First-principles data

ordered ScTa0.5Nb0.5O4 (space group Pnc2, No. 30), (001)-plane biaxial strain: -1.2% / r²SCAN / longest distance from Nb to its first shell of neighbours: 2.141 Å / strain normal to the (001) plane: 1.035 %
Mo3W2Nb3 (space group Immm, No. 71), (001)-plane biaxial strain: +2% / r²SCAN / longest distance from Nb to its first shell of neighbours: 3.266 Å / strain normal to the (001) plane: -1.846 %
ordered Ta0.25Nb0.75P2 (space group P1, No. 1), (001)-plane biaxial strain: +2.4% / r²SCAN / longest distance from Nb to its first shell of neighbours: 3.373 Å / strain normal to the (001) plane: -1.566 %
Ga4TaNb3O16 (space group C2), -3.6% uniaxial strain along [001] / HSE06 / longest distance from Nb to its first shell of neighbours: 2.160 Å / mean transverse strain: 0.885 %
Pt2Nb3Hf3 (space group Pmm2, No. 25) / r²SCAN / longest distance from Nb to its first shell of neighbours: 3.242 Å
VNb2TaO10 (space group Cm, No. 8), at a pressure of 2 GPa / r²SCAN / longest distance from Nb to its first shell of neighbours: 2.199 Å / change in volume: -1.942 %
PdNb2Se6 (space group C2/m), +0.75% biaxial strain in the (100) plane / r2SCAN+D3(BJ) / longest distance from Nb to its first shell of neighbours: 2.641 Å / strain normal to the (100) plane: -0.647 %
Nb2TaSiGe5 (space group C2), -1.2% biaxial strain in the (001) plane / r²SCAN / longest distance from Nb to its first shell of neighbours: 2.859 Å / strain normal to the (001) plane: 0.414 %
NbHf3O8 (space group Cmmm, No. 65), +3% strain applied along the [010] axis / r²SCAN / longest distance from Nb to its first shell of neighbours: 2.188 Å / mean transverse strain: -0.577 %
Nb5Ni (space group Cmmm), -1% uniaxial strain along [001] / r²SCAN / longest distance from Nb to its first shell of neighbours: 3.274 Å / mean transverse strain: 0.345 %
AlNb4 (space group Fmmm, No. 69), -1.5% strain applied along the [001] axis / r²SCAN / longest distance from Nb to its first shell of neighbours: 3.423 Å / mean transverse strain: 0.448 %
WNbGe2Si2 (space group C2/m, No. 12), at a pressure of 5 GPa / r²SCAN / longest distance from Nb to its first shell of neighbours: 2.706 Å / change in volume: -2.496 %
ordered Ta0.6Nb0.4C (space group Immm, No. 71), (010)-plane biaxial strain: +0.75% / r²SCAN / longest distance from Nb to its first shell of neighbours: 2.268 Å / strain normal to the (010) plane: -0.232 %
Zr2NbReS8 (space group Imm2), +1.5% uniaxial strain along [001] / r2SCAN+D3(BJ) / longest distance from Nb to its first shell of neighbours: 2.514 Å / mean transverse strain: -0.397 %
PtNb2Se6 (space group C2/m), at 1 GPa / r2SCAN+D3(BJ) / longest distance from Nb to its first shell of neighbours: 2.732 Å / change in volume: -2.443 %
Nb3W3Mo2 (space group Cmm2), +2% uniaxial strain along [100] / r²SCAN / longest distance from Nb to its first shell of neighbours: 3.317 Å / mean transverse strain: -0.556 %
Nb2PtS6 (space group C2/m, No. 12), (001)-plane biaxial strain: -1.2% / r2SCAN+D3(BJ) / longest distance from Nb to its first shell of neighbours: 2.612 Å / strain normal to the (001) plane: 0.318 %
Nb11Ta (space group Immm, No. 71), (010)-plane biaxial strain: -0.5% / r²SCAN / longest distance from Nb to its first shell of neighbours: 2.903 Å / strain normal to the (010) plane: 0.661 %
NbW5Ta6 (space group Immm, No. 71), (001)-plane biaxial strain: -0.5% / r²SCAN / longest distance from Nb to its first shell of neighbours: 2.831 Å / strain normal to the (001) plane: 0.547 %
Al5NbTi6 (space group P2/m, No. 10), at a pressure of 16 GPa / r²SCAN / longest distance from Nb to its first shell of neighbours: 2.897 Å / change in volume: -9.988 %
ordered Ta0.25Nb0.75W0.5Mo1.5 (space group Immm, No. 71), at a pressure of 12 GPa / r²SCAN / longest distance from Nb to its first shell of neighbours: 2.753 Å / change in volume: -4.304 %
Hf2NbSnS8 (space group P2/m), +1% uniaxial strain along [001] / r2SCAN+D3(BJ) / longest distance from Nb to its first shell of neighbours: 2.495 Å / mean transverse strain: -0.184 %
NbMoTi2O8 (space group C222), -4.5% biaxial strain in the (001) plane / r²SCAN / longest distance from Nb to its first shell of neighbours: 2.003 Å / strain normal to the (001) plane: 5.270 %
VNbCN (space group C2/m), at 12 GPa / r²SCAN / longest distance from Nb to its first shell of neighbours: 2.186 Å / change in volume: -3.679 %